According to r²SCAN+D3(BJ), GaP(0001) surface (R$\bar{3}$m) (12.7 Å film) has a work function of 4.6 eV. As measured, GaP (F-43m) has a work function of 4.7 eV.